initially adsorbate-free Mo(100) slab with N added at an areal density of 5.1 nm⁻², recoil ejection of Mo from the surface, one trajectory following a 7.589 eV push of Mo directly away from the surface along its normal, 9 Mo-Mo and 2 Mo-N bonds holding it, 0.44 Å beneath the uppermost atom, 0.79 nm² cell at 0 K by r²SCAN molecular dynamics => force on molybdenum directed back towards the surface at 188.15 fs 0.45 eV/Å, force on molybdenum directed back towards the surface at 261.13 fs 0.25 eV/Å